Pd7 Se2 (10-1) surface in P21/c, no. 14 | r²SCAN+rVV10 (remark: perhaps lowered by a distortion) | γ_surf: 1.20 J m⁻²